DFT results

| formula | space group | case | functional | remark | result |
|---|---|---|---|---|---|
| D019 GaTi$_3$ | - | (0001)-plane biaxial strain: +1.5% | PBE | - | E$_{strain}$ 4.659 meV per atom; average in-plane stress (tensile positive) 3.185 GPa |
| CsPbCl2Br | P4/mmm | -1% uniaxial strain along [100] | SevenNet-l3i5 (machine-learned potential) | - | E$_{strain}$ 0.545 meV per atom; longitudinal stress in uniaxial tension (+) or compression (−) -0.448 GPa |
| NiAs-type SnPt | - | -1% [11-20] uniaxial strain | WC | doubtful: it includes the strain energy of another functional's geometry | E$_{strain}$ -0.470 meV per atom |
| CdMg$_2$O$_3$ | Immm, no. 71 | (001)-plane biaxial strain: +3% | PET-OMat-S+D3(BJ) (machine-learned potential) | - | E$_{strain}$ 17.26 meV per atom; average in-plane stress (tensile positive) 8.294 GPa |
| GeSSe | - | ultrathin sheet, biaxially strained in plane by +3% | PBE | - | E$_{strain}$ 17.54 meV per atom; mean in-plane stress (σ$_{xx}$ + σ$_{yy}$)/2 (negative in compression) 2.611 N/m |
| ordered Hf$_{0.5}$Zr$_{0.5}$Cl$_4$ | P2, no. 3 | (001)-plane biaxial strain: -0.75% | PET-OMAD-S+D3(BJ) (machine-learned potential) | - | E$_{strain}$ 0.348 meV per atom; average in-plane stress (tensile positive) -0.307 GPa |
| gamma-TiCu | P4/nmm | +1.6% uniaxial strain along [100], other dimensions held | SevenNet-l3i5 (machine-learned potential) | - | E$_{strain}$ 1.894 meV per atom; longitudinal stress in uniaxial tension (+) or compression (−) 2.612 GPa |
| Ga$_4$ZnCdO$_8$ | F-43m, no. 216 | -2.4% [110] uniaxial strain | MACE-MPA-0+D3(BJ) (machine-learned potential) | - | E$_{strain}$ 3.478 meV per atom; longitudinal stress in uniaxial tension (+) or compression (−) -4.163 GPa |
| Zr3Si3N8 | P-6 | -0.8% biaxial strain in the (0001) plane | PBE | - | E$_{strain}$ 1.785 meV per atom; average in-plane stress (tensile positive) -2.172 GPa |
| ordered Ge$_{0.125}$Si$_{0.875}$C | P3m1, no. 156 | +1% [0001] uniaxial strain | PET-OMAD-S+D3(BJ) (machine-learned potential) | - | E$_{strain}$ 1.670 meV per atom; longitudinal stress in uniaxial tension (+) or compression (−) 5.099 GPa |
| W$_5$Ti$_2$ | Fmmm, no. 69 | -0.75% [001] uniaxial strain | EAM (force field) | - | E$_{strain}$ 0.897 meV per atom; longitudinal stress in uniaxial tension (+) or compression (−) -2.324 GPa |
| ZrNb2CN2 | I4/mmm | +3% biaxial strain in the (110) plane, other dimensions held | MACE-MPA-0 (machine-learned potential) | - | E$_{strain}$ 40.24 meV per atom; average in-plane stress (tensile positive) 16.81 GPa |
| Ta$_2$Ti$_2$Si$_3$Ge | Pmm2, no. 25 | (001)-plane biaxial strain: +1.2% | MACE-MPA-0 (machine-learned potential) | - | E$_{strain}$ 3.165 meV per atom; average in-plane stress (tensile positive) 2.659 GPa |
| TlSbO2 | P4mm | -1.5% biaxial strain in the (001) plane | MACE-MPA-0+D3(BJ) (machine-learned potential) | doubtful: it relaxed to a cell whose proportions differ from the given one's by over 8% | E$_{strain}$ 3.129 meV per atom; average in-plane stress (tensile positive) -1.675 GPa |
| MoWS4 | P-6m2 | -1% biaxial strain in the (0001) plane | LDA | - | E$_{strain}$ 3.585 meV per atom; average in-plane stress (tensile positive) -3.179 GPa |
| ordered In$_{0.5}$Al$_{0.5}$N | P3m1, no. 156 | +1.5% [0001] uniaxial strain | CHGNet 0.3.0+D3(BJ) (machine-learned potential) | - | E$_{strain}$ 1.482 meV per atom; longitudinal stress in uniaxial tension (+) or compression (−) 2.470 GPa |